DFT results

With r2SCAN+rVV10, we obtain for Cs3Li2I5 (space group #44) an average Bader volume per Cs atom of 40.1 Å^3, an average Bader volume per Li atom of 4.2 Å^3 and an average Bader volume per I atom of 55.9 Å^3.
With DFT-r2SCAN, we obtain for PdPt4Cu4 (space group #139) an average Bader volume per Pd atom of 14.1 Å^3, an average Bader volume per Pt atom of 16.5 Å^3 and an average Bader volume per Cu atom of 10.8 Å^3.